{"compound": "MgZnS2", "space_group": "Pna21", "system": "(010) surface", "method": "r2SCAN", "remark": "on (010), next to S and Zn", "barrier to splitting gaseous H2 in r2SCAN [eV]": 1.194, "barrier to splitting adsorbed H2 in r2SCAN [eV]": 1.34, "transition-state energy for splitting H2 in r2SCAN [eV]": 1.19, "energy of H2's fragments side by side in r2SCAN [eV]": 0.96}
{"compound": "Hf3Si", "space_group": "P4_2/n, tetragonal", "method": "r2SCAN+rVV10", "magnetic moment [μB per atom]": 0.00}